Relaxed structures from a DFT study of TaBr5 adsorbed on Si-terminated TaSi2(10-12) precovered with 7.9 Cl per nm²

They can include metastable forms and reference structures, such as a clean host or a free molecule. Learned potentials proposed many of the starting structures, and made any amorphous part.

A slab (Br5Cl12Si60Ta28), relaxed in rev-vdW-DF2 with the first 45 atoms held:
105
Lattice="14.3049 0 0 -4.6427 10.6756 0 0 0 27.5" pbc="T T F"
Si 10.787 1.638 6
Si 6.519 2.264 6.038
Si -0.298 5.197 6
Si 9.74 5.822 6.038
Si 2.923 8.755 6
Si -1.344 9.381 6.038
Si 13.721 0.529 6.488
Si 2.636 4.087 6.488
Si 5.857 7.646 6.488
Ta 8.317 0.564 6.88
Si 4.068 1.101 6.86
Ta 11.538 4.123 6.88
Si 7.289 4.66 6.86
Ta 0.454 7.681 6.88
Si 10.509 8.218 6.86
Ta 0.257 3.004 7.31
Ta 3.478 6.563 7.31
Ta 6.698 10.121 7.31
Ta 1.67 0.107 7.74
Ta 4.891 3.665 7.74
Ta 8.112 7.224 7.74
Si 9.069 3.049 7.759
Si -2.015 6.607 7.759
Si 1.205 10.166 7.759
Si 12.182 1.921 8.132
Si 1.098 5.48 8.132
Si 4.319 9.038 8.132
Si 6.761 2.045 8.581
Si 2.493 2.671 8.62
Si 9.981 5.604 8.581
Si 5.714 6.229 8.62
Si -1.103 9.162 8.581
Si 8.935 9.788 8.62
Si 9.695 0.936 9.069
Si -1.389 4.494 9.069
Si 1.831 8.053 9.069
Si 0.042 1.508 9.442
Si 3.263 5.067 9.442
Si 6.483 8.625 9.442
Ta 4.291 0.971 9.461
Ta 7.512 4.53 9.461
Ta 10.733 8.088 9.461
Ta 10.536 3.411 9.891
Ta -0.548 6.97 9.891
Ta 2.672 10.528 9.891
Ta 11.936 0.518 10.293
Si 5.04 3.436 10.312
Ta 0.868 4.056 10.34
Si 8.306 7.021 10.333
Ta 4.084 7.638 10.273
Si -2.821 10.573 10.305
Si 8.127 2.33 10.681
Si 11.367 5.862 10.695
Si 0.323 9.437 10.691
Si 1.71 6.651 11.135
Si 9.129 9.56 11.134
Si 12.779 3.097 11.23
Si 5.899 6.004 11.192
Si 4.956 10.236 11.163
Si 2.658 2.438 11.287
Si 5.64 1.349 11.741
Si 8.853 4.905 11.735
Si -2.153 8.477 11.671
Ta 3.536 4.987 11.945
Ta 0.24 1.326 12.017
Ta 6.718 8.566 12.041
Si 10.234 1.893 12.094
Si -0.756 5.403 12.089
Si 2.545 9.003 12.149
Ta 3.283 0.194 12.415
Ta 6.527 3.792 12.38
Ta 9.758 7.348 12.502
Ta 7.885 0.823 12.77
Ta 0.135 7.923 12.799
Ta 11.065 4.487 12.878
Si 4.365 7.438 12.856
Si 1.269 4.48 12.977
Si 7.327 6.333 13.104
Si 12.252 1.828 13.217
Si -3.705 9.773 13.209
Si 4.19 2.781 13.26
Si -2.159 6.765 13.434
Si 0.93 10.254 13.508
Si 8.802 3.072 13.684
Si 4.959 9.764 13.733
Si 8.177 10.123 13.669
Si 2.232 6.635 13.826
Cl 0.868 2.669 14.179
Cl 6.434 5.161 14.706
Cl 9.724 6.008 14.747
Cl -2.304 10.456 14.831
Cl 12.117 3.326 14.927
Cl 6.701 0.496 15.095
Cl -1.005 7.434 15.127
Cl 4.052 2.805 15.375
Cl 8.893 2.987 15.787
Cl 5.019 9.26 15.777
Cl 8.357 10.203 15.775
Cl 2.556 6.274 15.867
Br -0.294 10.159 17.827
Br 1.554 1.463 17.946
Br 6.22 2.282 18.371
Ta 3.857 1.72 18.804
Br 3.422 4.154 18.904
Br 3.745 1.153 21.124

A slab (Br5Cl12Si60Ta28), relaxed in rev-vdW-DF2 with the first 45 atoms held:
105
Lattice="14.3049 0 0 -4.6427 10.6756 0 0 0 27.5" pbc="T T F"
Si 10.787 1.638 6
Si 6.519 2.264 6.038
Si -0.298 5.197 6
Si 9.74 5.822 6.038
Si 2.923 8.755 6
Si -1.344 9.381 6.038
Si 13.721 0.529 6.488
Si 2.636 4.087 6.488
Si 5.857 7.646 6.488
Ta 8.317 0.564 6.88
Si 4.068 1.101 6.86
Ta 11.538 4.123 6.88
Si 7.289 4.66 6.86
Ta 0.454 7.681 6.88
Si 10.509 8.218 6.86
Ta 0.257 3.004 7.31
Ta 3.478 6.563 7.31
Ta 6.698 10.121 7.31
Ta 1.67 0.107 7.74
Ta 4.891 3.665 7.74
Ta 8.112 7.224 7.74
Si 9.069 3.049 7.759
Si -2.015 6.607 7.759
Si 1.205 10.166 7.759
Si 12.182 1.921 8.132
Si 1.098 5.48 8.132
Si 4.319 9.038 8.132
Si 6.761 2.045 8.581
Si 2.493 2.671 8.62
Si 9.981 5.604 8.581
Si 5.714 6.229 8.62
Si -1.103 9.162 8.581
Si 8.935 9.788 8.62
Si 9.695 0.936 9.069
Si -1.389 4.494 9.069
Si 1.831 8.053 9.069
Si 0.042 1.508 9.442
Si 3.263 5.067 9.442
Si 6.483 8.625 9.442
Ta 4.291 0.971 9.461
Ta 7.512 4.53 9.461
Ta 10.733 8.088 9.461
Ta 10.536 3.411 9.891
Ta -0.548 6.97 9.891
Ta 2.672 10.528 9.891
Ta 11.958 0.503 10.305
Ta 0.879 4.069 10.283
Ta 4.098 7.624 10.309
Si -2.789 10.563 10.324
Si 5.045 3.475 10.356
Si 8.281 7.011 10.35
Si 0.29 9.439 10.642
Si 8.168 2.324 10.689
Si 11.381 5.875 10.678
Si 1.738 6.624 11.175
Si 9.156 9.522 11.205
Si 4.914 10.241 11.156
Si 2.741 2.424 11.278
Si 12.747 3.07 11.29
Si 5.868 6.011 11.303
Si 8.883 4.89 11.648
Si 5.618 1.436 11.781
Si -2.222 8.459 11.782
Ta 0.253 1.397 11.971
Ta 3.456 4.905 12.023
Ta 6.746 8.592 11.952
Si 2.455 9.006 12.032
Si 10.369 1.966 12.132
Si -0.76 5.383 12.094
Ta 3.336 0.181 12.441
Ta 6.587 3.783 12.465
Ta 9.757 7.283 12.534
Ta 0.105 7.983 12.719
Ta 7.92 0.855 12.78
Ta 11.112 4.547 12.825
Si 11.997 0.404 12.945
Si 1.139 3.676 12.86
Si 4.453 8.063 12.93
Si -3.694 9.961 13.105
Si 7.343 6.402 13.277
Si 4.182 2.741 13.432
Si 1.026 10.24 13.485
Si -2.072 6.825 13.646
Si 8.932 3.087 13.682
Si 1.109 5.766 13.723
Si 5.269 10.177 13.886
Si -0.784 1.802 14.222
Cl 3.889 6.325 14.19
Cl 9.709 5.701 14.605
Cl 9.627 8.887 14.676
Cl 12.385 3.564 14.857
Cl 6.138 3.975 14.958
Br 3.017 0.325 15.117
Cl 0.839 8.651 15.101
Br 6.909 0.823 15.333
Cl 6.903 6.917 15.293
Cl -2.07 7.193 15.713
Cl 9.298 2.874 15.758
Cl 0.922 5.639 15.796
Cl 5.586 9.939 15.943
Cl -0.379 1.168 16.148
Ta 4.761 2.276 16.232
Br 2.704 3.328 16.87
Br 4.721 0.377 17.86
Br 6.098 3.489 17.952

A slab (Br5Cl12Si60Ta28), relaxed in rev-vdW-DF2 with the first 45 atoms held:
105
Lattice="14.3049 0 0 -4.6427 10.6756 0 0 0 27.5" pbc="T T F"
Si 10.787 1.638 6
Si 6.519 2.264 6.038
Si -0.298 5.197 6
Si 9.74 5.822 6.038
Si 2.923 8.755 6
Si -1.344 9.381 6.038
Si 13.721 0.529 6.488
Si 2.636 4.087 6.488
Si 5.857 7.646 6.488
Ta 8.317 0.564 6.88
Si 4.068 1.101 6.86
Ta 11.538 4.123 6.88
Si 7.289 4.66 6.86
Ta 0.454 7.681 6.88
Si 10.509 8.218 6.86
Ta 0.257 3.004 7.31
Ta 3.478 6.563 7.31
Ta 6.698 10.121 7.31
Ta 1.67 0.107 7.74
Ta 4.891 3.665 7.74
Ta 8.112 7.224 7.74
Si 9.069 3.049 7.759
Si -2.015 6.607 7.759
Si 1.205 10.166 7.759
Si 12.182 1.921 8.132
Si 1.098 5.48 8.132
Si 4.319 9.038 8.132
Si 6.761 2.045 8.581
Si 2.493 2.671 8.62
Si 9.981 5.604 8.581
Si 5.714 6.229 8.62
Si -1.103 9.162 8.581
Si 8.935 9.788 8.62
Si 9.695 0.936 9.069
Si -1.389 4.494 9.069
Si 1.831 8.053 9.069
Si 0.042 1.508 9.442
Si 3.263 5.067 9.442
Si 6.483 8.625 9.442
Ta 4.291 0.971 9.461
Ta 7.512 4.53 9.461
Ta 10.733 8.088 9.461
Ta 10.536 3.411 9.891
Ta -0.548 6.97 9.891
Ta 2.672 10.528 9.891
Ta 11.941 0.511 10.298
Si 5.046 3.432 10.315
Ta 0.867 4.063 10.335
Si 8.306 7.021 10.33
Ta 4.084 7.637 10.265
Si -2.827 10.565 10.323
Si 8.134 2.335 10.687
Si 11.362 5.868 10.692
Si 0.32 9.433 10.685
Si 1.711 6.662 11.124
Si 9.163 9.576 11.131
Si 2.667 2.44 11.238
Si 12.796 3.104 11.21
Si 5.894 5.996 11.184
Si 4.96 10.238 11.157
Si 5.661 1.353 11.734
Si 8.857 4.911 11.727
Si -2.171 8.504 11.709
Ta 3.519 4.996 11.949
Ta 6.709 8.554 12.02
Ta 0.247 1.333 12.055
Si 10.237 1.898 12.108
Si -0.782 5.416 12.062
Si 2.572 8.998 12.126
Ta 3.326 0.226 12.384
Ta 6.543 3.791 12.393
Ta 9.742 7.367 12.499
Ta 7.904 0.818 12.774
Si 4.367 7.424 12.846
Ta 0.133 7.919 12.807
Ta 11.059 4.495 12.88
Si 1.239 4.544 12.957
Si 4.217 2.818 13.107
Si 7.322 6.334 13.09
Si 12.275 1.868 13.193
Si -2.17 6.768 13.444
Si -3.608 9.8 13.43
Si 0.989 10.219 13.475
Si 8.238 10.035 13.573
Si 8.802 3.078 13.694
Si 4.952 9.719 13.73
Si 2.246 6.637 13.834
Cl 0.78 2.776 14.177
Cl 3.562 1.54 14.727
Cl 6.434 5.186 14.711
Cl 9.723 6.021 14.748
Cl 12.064 3.301 14.935
Cl 6.716 0.451 15.111
Cl -0.944 7.365 15.121
Cl -3.089 9.788 15.494
Cl 8.014 10.37 15.655
Cl 8.861 2.999 15.804
Cl 4.895 9.117 15.755
Cl 2.569 6.152 15.856
Br 5.381 3.244 17.513
Br 1.289 2.134 17.791
Br 4.096 0.083 18.099
Ta 3.486 2.4 18.8
Br 2.921 4.729 19.446
Br 3.778 1.788 21.13

A slab (Br5Cl12Si60Ta28), relaxed in rev-vdW-DF2 with the first 45 atoms held:
105
Lattice="14.3049 0 0 -4.6427 10.6756 0 0 0 27.5" pbc="T T F"
Si 10.787 1.638 6
Si 6.519 2.264 6.038
Si -0.298 5.197 6
Si 9.74 5.822 6.038
Si 2.923 8.755 6
Si -1.344 9.381 6.038
Si 13.721 0.529 6.488
Si 2.636 4.087 6.488
Si 5.857 7.646 6.488
Ta 8.317 0.564 6.88
Si 4.068 1.101 6.86
Ta 11.538 4.123 6.88
Si 7.289 4.66 6.86
Ta 0.454 7.681 6.88
Si 10.509 8.218 6.86
Ta 0.257 3.004 7.31
Ta 3.478 6.563 7.31
Ta 6.698 10.121 7.31
Ta 1.67 0.107 7.74
Ta 4.891 3.665 7.74
Ta 8.112 7.224 7.74
Si 9.069 3.049 7.759
Si -2.015 6.607 7.759
Si 1.205 10.166 7.759
Si 12.182 1.921 8.132
Si 1.098 5.48 8.132
Si 4.319 9.038 8.132
Si 6.761 2.045 8.581
Si 2.493 2.671 8.62
Si 9.981 5.604 8.581
Si 5.714 6.229 8.62
Si -1.103 9.162 8.581
Si 8.935 9.788 8.62
Si 9.695 0.936 9.069
Si -1.389 4.494 9.069
Si 1.831 8.053 9.069
Si 0.042 1.508 9.442
Si 3.263 5.067 9.442
Si 6.483 8.625 9.442
Ta 4.291 0.971 9.461
Ta 7.512 4.53 9.461
Ta 10.733 8.088 9.461
Ta 10.536 3.411 9.891
Ta -0.548 6.97 9.891
Ta 2.672 10.528 9.891
Ta 11.936 0.508 10.291
Si 5.049 3.44 10.307
Ta 0.857 4.062 10.334
Si 8.294 7.012 10.339
Ta 4.086 7.632 10.28
Si -2.816 10.572 10.316
Si 8.132 2.329 10.683
Si 11.357 5.857 10.693
Si 0.318 9.437 10.7
Si 1.71 6.647 11.135
Si 9.133 9.561 11.128
Si 2.63 2.412 11.189
Si 12.777 3.094 11.231
Si 4.962 10.224 11.162
Si 5.897 6.016 11.277
Si 5.64 1.334 11.724
Si 8.834 4.892 11.729
Si -2.15 8.483 11.678
Ta 3.525 4.967 11.943
Ta 0.239 1.321 12.021
Ta 6.737 8.555 12.025
Si 10.22 1.899 12.113
Si -0.763 5.392 12.09
Si 2.544 8.996 12.137
Ta 6.5 3.744 12.416
Ta 3.285 0.217 12.468
Ta 9.732 7.343 12.504
Ta 7.891 0.806 12.76
Ta 0.138 7.915 12.805
Ta 11.057 4.481 12.87
Si 4.372 7.439 12.876
Si 1.26 4.479 12.976
Si 12.251 1.804 13.209
Si 4.137 2.73 13.181
Si -3.705 9.766 13.211
Si 7.286 6.298 13.296
Si -2.163 6.76 13.419
Si 0.943 10.24 13.516
Si 8.76 3.103 13.689
Si 4.983 9.766 13.726
Si 8.194 10.076 13.674
Si 2.238 6.615 13.831
Cl 0.894 2.652 14.184
Cl 9.813 5.975 14.723
Cl 5.496 3.411 14.818
Cl 12.108 3.289 14.917
Cl -2.334 10.405 14.868
Cl 6.761 0.419 15.102
Cl -1.011 7.4 15.126
Cl 6.673 6.432 15.306
Cl 8.825 3.07 15.795
Cl 5.032 9.436 15.799
Cl 8.37 10.194 15.776
Cl 2.584 6.222 15.867
Br 2.799 2.449 17.252
Br -0.232 10.103 17.842
Br 6.803 1.847 18.537
Ta 4.41 1.686 18.917
Br 4.409 3.955 19.918
Br 3.615 0.716 20.994

A slab (Br5Cl12Si60Ta28), relaxed in rev-vdW-DF2 with the first 45 atoms held:
105
Lattice="14.3049 0 0 -4.6427 10.6756 0 0 0 27.5" pbc="T T F"
Si 10.787 1.638 6
Si 6.519 2.264 6.038
Si -0.298 5.197 6
Si 9.74 5.822 6.038
Si 2.923 8.755 6
Si -1.344 9.381 6.038
Si 13.721 0.529 6.488
Si 2.636 4.087 6.488
Si 5.857 7.646 6.488
Ta 8.317 0.564 6.88
Si 4.068 1.101 6.86
Ta 11.538 4.123 6.88
Si 7.289 4.66 6.86
Ta 0.454 7.681 6.88
Si 10.509 8.218 6.86
Ta 0.257 3.004 7.31
Ta 3.478 6.563 7.31
Ta 6.698 10.121 7.31
Ta 1.67 0.107 7.74
Ta 4.891 3.665 7.74
Ta 8.112 7.224 7.74
Si 9.069 3.049 7.759
Si -2.015 6.607 7.759
Si 1.205 10.166 7.759
Si 12.182 1.921 8.132
Si 1.098 5.48 8.132
Si 4.319 9.038 8.132
Si 6.761 2.045 8.581
Si 2.493 2.671 8.62
Si 9.981 5.604 8.581
Si 5.714 6.229 8.62
Si -1.103 9.162 8.581
Si 8.935 9.788 8.62
Si 9.695 0.936 9.069
Si -1.389 4.494 9.069
Si 1.831 8.053 9.069
Si 0.042 1.508 9.442
Si 3.263 5.067 9.442
Si 6.483 8.625 9.442
Ta 4.291 0.971 9.461
Ta 7.512 4.53 9.461
Ta 10.733 8.088 9.461
Ta 10.536 3.411 9.891
Ta -0.548 6.97 9.891
Ta 2.672 10.528 9.891
Ta 11.948 0.53 10.291
Si 5.049 3.443 10.323
Ta 0.855 4.077 10.302
Si 8.259 6.97 10.317
Si -2.783 10.575 10.319
Ta 4.079 7.649 10.391
Si 8.181 2.316 10.705
Si 11.43 5.846 10.698
Si 0.32 9.436 10.697
Si 12.776 3.062 11.106
Si 6.029 5.996 11.147
Si 2.704 2.443 11.182
Si 9.121 9.58 11.171
Si 4.941 10.199 11.154
Si 1.656 6.618 11.348
Si -2.183 8.461 11.594
Si 8.907 4.911 11.732
Si 5.661 1.329 11.795
Ta 0.275 1.39 11.926
Ta 3.535 4.971 12.047
Ta 6.758 8.481 12.023
Si 10.393 1.899 12.056
Si 2.437 9.043 12.069
Si -0.774 5.582 12.18
Ta 9.817 7.355 12.283
Ta 6.524 3.72 12.42
Ta 3.243 0.217 12.511
Ta -0.037 8.105 12.839
Si 12.249 0.409 12.937
Ta 8.086 0.928 12.925
Si 0.84 3.952 12.917
Ta 11.21 4.393 12.895
Si 4.455 7.42 12.961
Si 4.096 2.783 13.245
Si -3.88 9.823 13.264
Si 13.13 2.693 13.599
Si -2.373 6.854 13.726
Si 5.442 9.945 13.655
Si 1.236 10.313 13.711
Si 8.756 3.481 13.791
Si 5.897 5.776 13.756
Cl 8.096 7.499 14.006
Si 2.266 5.276 14.262
Cl -1.394 9.422 14.504
Cl 2.627 1.728 14.585
Cl 5.568 2.844 14.836
Cl 3.597 8.192 14.803
Ta 10.698 1.856 14.895
Cl 0.838 6.86 14.907
Cl 9.915 9.804 15.309
Br 8.263 1.064 15.533
Br 11.301 4.351 15.461
Cl 8.249 4.416 15.619
Br -0.891 2.082 15.838
Cl 5.67 6.099 15.819
Cl 1.082 10.237 15.832
Cl -2.355 7.097 15.871
Br 6.337 9.951 15.867
Cl 2.548 4.572 16.194
Br 10.492 2.112 17.546

A slab (Cl12Si60Ta27), relaxed in rev-vdW-DF2 with the first 45 atoms held:
99
Lattice="14.3049 0 0 -4.6427 10.6756 0 0 0 27.5" pbc="T T F"
Si 10.787 1.638 6
Si 6.519 2.264 6.038
Si -0.298 5.197 6
Si 9.74 5.822 6.038
Si 2.923 8.755 6
Si -1.344 9.381 6.038
Si 13.721 0.529 6.488
Si 2.636 4.087 6.488
Si 5.857 7.646 6.488
Ta 8.317 0.564 6.88
Si 4.068 1.101 6.86
Ta 11.538 4.123 6.88
Si 7.289 4.66 6.86
Ta 0.454 7.681 6.88
Si 10.509 8.218 6.86
Ta 0.257 3.004 7.31
Ta 3.478 6.563 7.31
Ta 6.698 10.121 7.31
Ta 1.67 0.107 7.74
Ta 4.891 3.665 7.74
Ta 8.112 7.224 7.74
Si 9.069 3.049 7.759
Si -2.015 6.607 7.759
Si 1.205 10.166 7.759
Si 12.182 1.921 8.132
Si 1.098 5.48 8.132
Si 4.319 9.038 8.132
Si 6.761 2.045 8.581
Si 2.493 2.671 8.62
Si 9.981 5.604 8.581
Si 5.714 6.229 8.62
Si -1.103 9.162 8.581
Si 8.935 9.788 8.62
Si 9.695 0.936 9.069
Si -1.389 4.494 9.069
Si 1.831 8.053 9.069
Si 0.042 1.508 9.442
Si 3.263 5.067 9.442
Si 6.483 8.625 9.442
Ta 4.291 0.971 9.461
Ta 7.512 4.53 9.461
Ta 10.733 8.088 9.461
Ta 10.536 3.411 9.891
Ta -0.548 6.97 9.891
Ta 2.672 10.528 9.891
Ta 11.936 0.517 10.292
Si 5.04 3.436 10.312
Ta 0.868 4.055 10.341
Si 8.307 7.022 10.333
Ta 4.084 7.638 10.272
Si -2.821 10.574 10.305
Si 8.126 2.329 10.682
Si 11.367 5.862 10.694
Si 0.322 9.438 10.691
Si 1.71 6.651 11.133
Si 9.131 9.561 11.136
Si 12.779 3.095 11.23
Si 5.899 6.005 11.19
Si 4.956 10.237 11.163
Si 2.661 2.439 11.293
Si 8.854 4.905 11.733
Si -2.153 8.477 11.67
Si 5.634 1.353 11.751
Ta 3.536 4.988 11.944
Ta 0.24 1.324 12.018
Ta 6.72 8.566 12.04
Si 10.232 1.894 12.094
Si -0.758 5.402 12.086
Si 2.546 9.002 12.147
Ta 3.28 0.192 12.416
Ta 6.529 3.793 12.379
Ta 9.758 7.348 12.504
Ta 7.884 0.822 12.77
Ta 0.136 7.92 12.798
Ta 11.065 4.486 12.877
Si 4.367 7.438 12.853
Si 1.268 4.492 12.977
Si 7.328 6.334 13.101
Si 12.25 1.825 13.216
Si -3.7 9.773 13.215
Si 4.193 2.794 13.27
Si -2.159 6.764 13.432
Si 0.93 10.251 13.501
Si 8.8 3.071 13.685
Si 4.959 9.762 13.73
Si 8.184 10.12 13.668
Si 2.237 6.638 13.826
Cl 0.864 2.676 14.174
Cl 6.432 5.165 14.703
Cl 9.724 6.004 14.746
Cl -2.297 10.465 14.85
Cl 12.109 3.321 14.928
Cl 6.696 0.479 15.102
Cl -1.001 7.429 15.126
Cl 4.058 2.762 15.367
Cl 8.878 2.989 15.79
Cl 5.027 9.257 15.774
Cl 8.353 10.202 15.774
Cl 2.57 6.279 15.866
